First-principles data

Formula, Symmetry, Case, Theory, Result
Ni2AgCuIn2, P3m1, -2% biaxial strain in the (11-20) plane, EV93, density of states within about 0.2 eV of the Fermi level 0.469 states/eV per atom
Ir2Cu2Ni, R-3m, -, optPBE-vdW, density of states within about 0.2 eV of the Fermi level 0.990 states/eV per atom; largest spin moment on one atom 0.088 μB
AgPd, P-6m2, -, DFT (r2SCAN), "density of states within about 0.2 eV of the Fermi level 0.448 states/eV per atom; mean Fermi velocity 6.959 10⁵ m/s; Drude plasma energy (mean over directions) 6.432 eV; Drude plasma energy (in the basal plane) 6.603 eV; Drude plasma energy (along c) 6.076 eV; resistivity times mean free path, ρλ (mean over directions) 9.279 10⁻¹⁶ Ω m²"
Au3Mg2Sc2Zn, P-4m2, -, rev-vdW-DF2, density of states within about 0.2 eV of the Fermi level 0.532 states/eV per atom
CuInTi, P6_3mc, keeping the HfCuIn lattice, HSEsol, density of states within about 0.2 eV of the Fermi level 0.260 states/eV per atom
B2 ruthenium aluminide, Pm-3m, ε_biax = +0.75% in the (110) plane, DFT (r2SCAN), "density of states within about 0.2 eV of the Fermi level 0.771 states/eV per atom; mean Fermi velocity 5.736 10⁵ m/s; energy relative to the unstrained cell 1.985 meV/atom; mean in-plane stress, positive in tension 3.109 GPa"
Co2Ge2Ni, R3m, -, AM05, density of states within about 0.2 eV of the Fermi level 0.502 states/eV per atom
Al3CuTi2, R-3m, ε_biax = +2.25% in the (11-20) plane, DFT (r2SCAN), "density of states within about 0.2 eV of the Fermi level 0.459 states/eV per atom; spin polarisation near the Fermi level -43.91 %; largest spin moment on one atom 0.836 μB; energy relative to the unstrained cell 13.29 meV/atom; mean in-plane stress, positive in tension 6.009 GPa"
GePb2SSe5, P3m1, -, r²SCAN+rVV10, density of states within about 0.2 eV of the Fermi level 0.468 states/eV per atom
Cd3SnS2Se2, Cmmm, -, DFT (r2SCAN), density of states within about 0.2 eV of the Fermi level 0.119 states/eV per atom
PdSb3Zr2, P-4m2, "(001)-plane biaxial strain: +3%, cell clamped out of plane", DFT (PBEsol), "density of states within about 0.2 eV of the Fermi level 0.568 states/eV per atom; energy relative to the unstrained cell 28.50 meV/atom; mean in-plane stress, positive in tension 6.537 GPa"
CuW5, P4/mmm, -, HSE12s, density of states within about 0.2 eV of the Fermi level 0.460 states/eV per atom
Mo4PtRh3, Fmm2, -, LAK, density of states within about 0.2 eV of the Fermi level 0.620 states/eV per atom
Al2CoFe, Fm-3m, at 15 GPa, HSE12, density of states within about 0.2 eV of the Fermi level 0.213 states/eV per atom; mean Fermi velocity 8.814 10⁵ m/s
AsGa3InN3, P3m1, keeping the InAl3N3As lattice, BEEF-vdW, density of states within about 0.2 eV of the Fermi level 0.113 states/eV per atom
CrHf2N3, Immm, ε_biax = -0.75% in the (001) plane, DFT (PBEsol), "density of states within about 0.2 eV of the Fermi level 0.304 states/eV per atom; spin polarisation near the Fermi level -23.72 %; largest spin moment on one atom 2.094 μB; energy relative to the unstrained cell 1.850 meV/atom; mean in-plane stress, positive in tension -3.898 GPa"